{"compound": "wurtzite AlN", "space_group": "P6_3mc", "system": "Ag substituting for Al, charge -1, spin 1/2, about C3v symmetry, nucleus: Al with 4 N at 1.84 to 1.91 Å, 4.97 Å from the atom with the most spin, mean of 3 alike", "method": "PBEsol on HSE06 geometries", "²⁷Al quadrupolar coupling constant [MHz]": -3.27, "N↑ − N↓ in the atom's Voronoi cell [electrons]": 0.005}